DFT results

splitting of chemisorbed SiCl₂F into adsorbed SiClF and a chlorine adatom on Si-terminated Mo₃Si(110) by RPBE//rev-vdW-DF2 (remark: not checked against measurements) → reaction energy for separately adsorbed reactants and products 0.28 eV
TS2 for cleavage of the Si–N bond of Si(NHSiH₃)₂(OH)–NHSiH₃ (silicon nitride cluster model) by aqueous H₃PO₄, 3 further explicit waters, etchant at 1 mol/L, associative path; at this point: H transfer by ωB97M-V/SMD//B3LYP-D4 → Si–N(leaving group) Wiberg bond index 0.62, intrinsic atomic orbital (IAO) charge on the Si center 1.75 e, IAO charge on the leaving N -1.07 e